Calculated properties

According to rev-vdW-DF2, a 2-atom Mo cluster on bare Si(100), with buckled dimers (p(2×2)) (unreacted with the surface) (remark: the same calculation in r2SCAN+rVV10 missed its lab check; may include a change of the surface itself; an atom lies within the surface; rests on an intact structure that is metastable against reacting with the surface) has an energy of the heaped or upright form less the flat-lying form of 1.02 eV.

At the HSE06 on r2SCAN geometries level, a Zn atom (bonded to 4 O; 2.19 Å from the defect) at an O vacancy (charge +2; the missing O was bonded to 3 In and 2 Zn; nearest metals Zn at 2.2 Å, In at 2.4 Å, In at 2.4 Å, Zn at 2.4 Å and In at 2.6 Å) in a-In-Zn-O (cation ratio In:Zn = 1:2) (remark: such values missed their lab check; a learned potential made the glass; the sign means little, as η is near 1) shows a C_Q (e²qQ/h) of ⁶⁷Zn of -12.5 MHz.

At the B2GP-PLYP-D3(BJ)//ωB97X-D3(BJ) level, the gas-phase dissociation SiPhCl2 → SiCl2 + Ph (remark: not checked against measurements) shows a ΔE_diss(0 K) of 2.58 eV.

At the rev-vdW-DF2//r2SCAN+rVV10 level, the reaction O-H* + SiH3(NiPr2) → O-SiH2(NiPr2)* + H2 (SiH3(NiPr2) = (diisopropylamino)silane) on methylated amorphous SiO2 (a model of SiOCH), with 2.8 Si-CH3 and 1.4 OH per nm² (1.45 nm² cell) (remark: r2SCAN+rVV10 missed its lab check on barriers; one patch of a glass that a learned potential made; the slab may have a lower form) shows a ΔE‡ (from the adsorbed state) of 1.58 eV and an apparent activation energy relative to the separated reactants of 0.89 eV.

At the r2SCAN level, the (001) surface of TiAl (space group P4/mmm) (L10 structure, 16.2 Å slab, relaxed in the 1×1 cell, cut between atomic planes 2.03 Å apart, with Ti outermost on one side and Al on the other) (remark: r2SCAN probably overstates the clean faces' magnetism) shows a WF (on the side cut with Ti outermost) of 4.21 eV and a WF (on the side cut with Al outermost) of 4.11 eV.

At the PBE0-D3(BJ)/SMD//B3LYP-D4 level, the aqueous cleavage of the Si-O bond of Si(OH)3-OCH3 (a cluster model of deposited SiO2) by water (extra explicit H2O: 3, medium: pure water, mechanism: associative) (remark: this method missed its lab check) shows a Gibbs free energy barrier at 25 °C (largest rise from the reactants or any preceding minimum) of 84.0 kJ mol⁻¹ and a log₁₀(k_TST/s⁻¹) per bond (pure H₂O, 25 °C) of -1.9.

At the r2SCAN level, Sn segregated at the Σ7 (213̄0)[0001] symmetric tilt grain boundary in hcp Ru (substitutional at the most open Ru site, one solute per 0.61 nm²) (remark: this method missed its lab check) shows a segregation energy relative to a substitutional site in bulk Ru (negative = favorable segregation) of -1.57 eV.

At the rev-vdW-DF2//r2SCAN+rVV10 level, the etch step HCl(g) → Cl (on 1 Ti) + H (on 1 O) (HCl splitting its H-Cl bond, starting over Ti and O) on bare TiO₂-terminated tetragonal SrTiO₃(001) (in-plane supercell area: 1.21 nm2) (remark: not checked against measurements) shows an energy of reaction, separated reactants to product of -1.65 eV.

At the r2SCAN level, a vacant O site near the interface of amorphous Al₂O₃ on bixbyite-phase In₂O₃(001) (0.0 Å into the amorphous Al2O3 from interface 2, total charge +1, reaction: H in the O vacancy → the vacancy + H on a nearby anion) (remark: one path at one site in one model; the products have a lower arrangement; only H's modes are counted; not checked against measurements) shows a ΔZPE of the forward barrier for H of -0.026 eV, a zero-point energy correction to the forward activation energy, with deuterium of -0.018 eV, a ΔE_ZPE,rev (H) of -0.183 eV, a zero-point correction to the reverse barrier with deuterium of -0.129 eV, a zero-point energy contribution to ΔE of reaction, with hydrogen of 0.157 eV and a reaction ZPE change, products minus reactants, with D of 0.111 eV.

According to HSE06, monoclinic (P21/c) ZrO2 with Si on 3.12% of the cation sites and uncompensated vacancies on 3.12% of the O sites (stress-free, one quasi-random Zr31SiO62 cell) (remark: not checked against measurements) has an average clamped static dielectric constant of 19.6, a ⟨ε_∞⟩ of 4.82, a smallest principal component of the clamped static dielectric tensor of 16.7, an ε_2^S (static, ε_1^S ≤ ε_2^S ≤ ε_3^S, principal values) of 19.4 and a largest principal static relative permittivity ε^S of 22.6.

According to PBE0-D3(BJ)/SMD//B3LYP-D4, the aqueous-phase scission of the Si-C linkage by NH₂O⁻ in the Si(OSiH₃)₃-CH₃ cluster representing an organosilicate low-κ dielectric (extra explicit waters: 3, etchant: 1 M, mechanism: associative) (remark: this method missed its lab check; the change with temperature is unreliable; B3LYP-D4 and ωB97M-V disagree, so the saddle may be misplaced) has a log10 of the per-bond transition state theory rate in s⁻¹ at 80 °C in 1 M etchant of -8.3.

According to PBEsol, t-phase ZrO₂ (P42/nmc) with 6.25% Y (cation-site basis) and 1.56% compensating O vacancies (O-site basis) (epitaxially strained to the (001) plane of the polar phase at -3% biaxial strain, in its own lowest-energy orientation, single Zr₃₀Y₂O₆₃ SQS) (remark: not checked against measurements) has a shortest lattice parameter of the pseudocubic cell of 4.914 angstrom, a middle pseudocubic lattice parameter of 5.107 angstrom and a length of the longest pseudocubic cell edge of 5.205 angstrom.

At the r2SCAN level, Mo self-diffusion along the Σ7 (321)[-111] symmetric tilt grain boundary in bcc Mo (remark: this method missed its lab check) shows a V_Mo migration barrier along [1̄11] of 1.20 eV, a V_Mo migration barrier along [14̄5] of 1.63 eV, an activation energy for Mo self-interstitial migration along [1̄11] of 0.54 eV and an activation energy for Mo self-interstitial migration along [14̄5] of 2.01 eV.

At the a collision-limit estimate on r2SCAN-D4//PBE0-D3(BJ) with Lindemann falloff level, the gas-phase reaction NbCl5 → NbCl4 + Cl (remark: not checked against measurements) shows a log10 of the upper limit to the rate constant in s⁻¹ at 300 °C in 100 Pa of N₂ of -10.3.

According to optB88-vdW//r2SCAN+rVV10, the reaction Mo(CO)6 → Mo(CO)5* + CO* at a full inhibitor layer of hexafluoroacetylacetone (enol) (bound by Hhfac → C5HO2F6* + ½ H2; 2.0 per nm²) on clean (110) facet of W (1.48 nm² periodic slab model) (remark: not checked against measurements; the inhibitors move aside, over an unknown barrier; the top may be a constrained point on the way into the layer) has an apparent activation energy relative to the separated reactants of 0.15 eV and an inhibitor-induced shift in transition-state energy (inhibited minus uninhibited surface, each at its best site) of 4.65 eV.

According to LAK on r2SCAN geometries, an O atom (bonded to 3 Zn; to 4 Zn without the defect; 3.40 Å from the defect) at interstitial H (charge +1; as a hydroxyl; nearest metals Zn at 2.2 Å, Zn at 2.4 Å, Zn at 2.5 Å, Ga at 2.5 Å and In at 2.7 Å) in amorphous In-Ga-Zn oxide (In:Ga:Zn = 1:1:2) (remark: such values missed their lab check; a learned potential made the glass) has a NQCC C_Q for ¹⁷O of 2.81 MHz.

According to optB86b-vdW, a bilayer of α-In2Se3-type Ga2S3 (fourfold side up) on α-In2Se3-type Ga2S3 (fourfold side down) midway between AbBcA BaCcB and AbBcA CbAaC stacking (sites lettered from the bottom, anions in capitals) (remark: not checked against measurements; sensitive to the choice of valence shells) has a total energy minus that of the AbBcA BaCcB-stacked structure of 15.72 meV per unit cell and a perpendicular distance between facing atomic planes of neighbouring layers of 3.189 angstrom.

At the LAK on r2SCAN geometries level, a Ga atom (with a share of the trapped electrons; neighbours O at 1.88, 1.89 and 1.95 Å; nearest metal Ga at 2.57 Å; 1.76 Å from the defect) at an O vacancy (charge 0; the missing O was bonded to 2 Ga and 1 Zn; nearest metals Ga at 1.5 Å, Ga at 1.8 Å, Zn at 2.7 Å, Ga at 3.4 Å and Zn at 3.5 Å) in amorphous In-Ga-Zn oxide (In:Ga:Zn = 1:3:2) (remark: such values missed their lab check; a learned potential made the glass) shows a nuclear quadrupole coupling constant C_Q of ⁷¹Ga of -22.0 MHz and an asymmetry parameter of the nuclear quadrupole interaction of 0.70.

At the ωB97X-D3(BJ) level, the product complex of the gas-phase ligand exchange SiHCl3 + Al(N(CH3)2)3 → SiHCl2N(CH3)2 + Al(N(CH3)2)2Cl (S = 0) shows a r_Al–Cl (bond formed during the reaction) of 2.12 angstrom and a Mayer bond order of the Al–Cl bond formed in the reaction of 1.16.

At the r2SCAN level, zirconium-site cadmium in monoclinic zirconia (in the q = 0 charge state) shows a Bader charge of one O atom 2.2 Å from the defect center (lower value of the 2 types at that distance) of -1.32 e, a mean Bader charge on the 2 O atoms in the higher-valued of 2 groups at 2.2 Å from the defect centre of -1.25 e, an avg. Bader charge (2 O sites, 2.3 Å from defect center) of -1.33 e, a net Bader charge of one oxygen atom located 2.4 Å from the centre of the defect of -1.33 e, a net Bader charge of one oxygen atom located 3.1 Å from the centre of the defect of -0.70 e and an avg. Bader charge (2 Zr sites, 3.4 Å from defect center) of 2.66 e.

At the PBE0-D3(BJ) on r2SCAN+rVV10 geometries level, the reaction Si-H + HCl → Si-Cl + H2 of one molecule with one Si-H bond in hydrogenated amorphous silicon carbon nitride (SiCN:H) with 39 at.% H (model composition Si₃₆N₂₂C₂₈H₅₄) (local environment of one 1.5 Å bond selected for an energetically low transition state: target Si linked to 1 H, 2 N and 1 C, outgoing H to 1 Si) (remark: barely checked against measurements; the glass is a bond-switching model; probably about 0.2 eV too low, to judge by coupled cluster on molecules) shows a transition-state energy relative to the gas-phase molecule and pristine glass of 0.57 eV and an E_a (from the molecule's lowest state next to the bond) of 0.31 eV.

At the scalar-relativistic r2SCAN level, a single gas-phase pair of neutral Co and W atoms (most stable electronic state found, plus sign indicates excess positive charge on the W side) shows a dipole moment at R = 0.3 Å of -0.34 D, a dipole moment at R = 0.35 Å of 0.54 D, a dipole moment at R = 0.4 Å of -0.81 D, a dipole moment at R = 0.45 Å of -0.29 D, a dipole moment at R = 0.5 Å of -0.18 D and a dipole moment at R = 0.6 Å of 4.90 D.

According to HSE06 on r2SCAN+rVV10 geometries, scandium-doped wurtzite AlN (25% of cation sites) ((0001) film, equibiaxial strain 0%, one SQS realization (Al₃₆Sc₁₂N₄₈), lowest unconstrained path found for polarization switching in 48 f.u.) has a computed E_gap (at the transition state) of 4.18 eV.

According to PBE0-D3(BJ)/SMD//B3LYP-D4, the aqueous cleavage of the Si-As bond of Si(OH)3-AsH2 (a cluster model of arsenic-doped silicon) by HF (3 additional explicit water molecules, 1 M etchant, associative pathway, not the lowest path found) (remark: this method missed its lab check) has a Gibbs free energy barrier at 25 °C (largest rise from the reactants or any preceding minimum) of 58.6 kJ mol⁻¹.

At the HSE06 on r2SCAN+rVV10 geometries level, Y_Zr–V_O pair at the 180° (010) DW in polar o-phase ZrO₂ (Pca2_1) (tetragonal mode unflipped at the wall, zero polar-layer shift, total defect charge +1, sites (0, 0, 0) and (-0.25, -0.25, -0.25) of the nonpolar prototype cell, 3-fold O site, areal pair density 1/(54 Å²)) (remark: not checked against measurements; the defect's form is only metastable; uncorrected for its images' field, which can attract the wall) shows an absolute difference in defect energy between the two domains of 0.038 eV.

According to r2SCAN with semicore states, an O atom (bonded to 4 In at 2.10 to 2.42 Å) in amorphous In₂O₃ (melt-quench model no. 4, without defects) (remark: such values missed their lab check; a learned potential made the glass) has a NQCC C_Q for ¹⁷O of 3.88 MHz.

According to LAK ΔSCF on r2SCAN geometries, an O atom (neighbours Zn at 1.98 Å (which has 5 O), In at 2.02 Å (5 O), In at 2.15 Å (6 O); 3.02 Å from the defect) at an O vacancy (charge 0; the missing O was bonded to 2 In and 1 Ga; nearest metals Ga at 1.6 Å, In at 1.9 Å, In at 2.6 Å, Zn at 2.7 Å and Zn at 2.9 Å) in amorphous In-Ga-Zn-O (In:Ga:Zn = 2:1:1) (remark: not checked against measurements; a learned potential made the glass) has an O 1s BE shift vs. mean O BE of the defect-free film of -0.41 eV.

According to ωB97M-V/SMD//B3LYP-D4, the aqueous cleavage of the Si-O bond of Si(OSiH3)2F-OSiH3 (a cluster model of SiO2) by HF with H3O⁺ (3 further explicit waters, etchant at 1 mol/L, its parts already together, associative path) (remark: this method missed its lab check) has a Gibbs free energy barrier at 25 °C (largest rise from the reactants or any preceding minimum) of 63.3 kJ mol⁻¹ and a log10 k (Eyring, per bond, k in s⁻¹, 25 °C, 1 M preassociated etchant) of 1.7.

According to PBEsol, the close-packed A-type ledge, whose riser is a square microfacet, on the (111) face (nitrogen termination) of cubic titanium nitride (space group Fm3̄m) ((335) vicinal, 9.5 Å terraces, step height 1 layer, no reconstruction, 2nd-lowest-energy edge termination (PBEsol, midpoint μ), min. CN = 3 at Ti, N deficit 1.3 atoms/period vs bulk + terraces, reported site: Ti with CN = 5 (r_cut = 2.53 Å)) has a displacement u_⊥ from the bulk lattice site (normal to the vicinal plane, positive outwards) of 0.04 angstrom, a mean bond strain with respect to the bulk crystal of -2.5 % and a centre of the occupied d band (ε_d − E_F) of -3.34 eV.

According to r2SCAN+rVV10, initially bare Cu(111), after adsorbing 13.7 Br per nm² (0.66 nm² cell) (remark: a rebuilt layer, which a real surface needn't reach) has an average Bader charge, before surface modification, on surface Cu atoms that receive 1 added Br of -0.01 e, a mean QTAIM (Bader) atomic charge of surface Cu in the modified surface, 1 added Br attached of 0.16 e, a mean Cu–Cu back-bond length before modification, for back bonds that stay intact, surface Cu bonded to 1 of the added Br of 2.513 angstrom and a mean bond distance from surface Cu carrying 1 added Br to its back-bonded Cu neighbors, intact bonds, after modification of 2.513 angstrom.

At the scalar-relativistic ωB97M-V level, a single gas-phase pair of neutral Ar and Cs atoms (lowest state found, impact parameter b = 0, vs. E_cm) (remark: not checked against measurements) shows a distance of closest approach at 1000 eV of 0.601 angstrom and a distance of closest approach at 3000 eV of 0.4078 angstrom.

At the r2SCAN level, O migration by the interstitial mechanism in TaC (space group Fm-3m) (at the highest saddle for diffusion in three dimensions, O next to 1 C and 3 Ta) shows a net Bader charge of oxygen of -1.13 e and a Bader atomic volume of oxygen of 7.2 Å³.